Simulation summary

TaNbNi4Cu2 (space group Pmm2) / PET-OMat-S (machine-learned potential) / excess enthalpy over a mechanical mixture of Pmmn NbNi₂Cu and Pmmn TaNi₂Cu: 0.201 meV per atom